At the r2SCAN+rVV10 level, recoil-free γ-ray resonance absorption by antimony-121 in trigonal Cs₂RbSb₂Cl₉ (P-3m1) shows a δIS (Sb, rel. to InSb) of -9.55 mm/s, a Sb quadrupole coupling constant of 2.14 mm/s, an antimony electric field gradient (Vzz) of -4.89 ×10²¹ V/m² and an asymmetry parameter η of the Sb EFG tensor of 0.00.

According to r2SCAN+rVV10, C5H11Cl2NO2PtS (P1) has a Pt–Cl nearest-neighbor distance of 2.33 Å.

At the r2SCAN+rVV10 level, rhombohedral NaScGa₂I₆ (R3) shows a magnitude of the Sc quadrupole coupling constant of 0.285 MHz and a frequency of the uppermost Sc NQR line of 0.061 MHz.

According to r2SCAN+rVV10, orthorhombic Y₄InSe₃ (Cmmm) has an occupied Se 4p band centre relative to EF of -4.91 eV.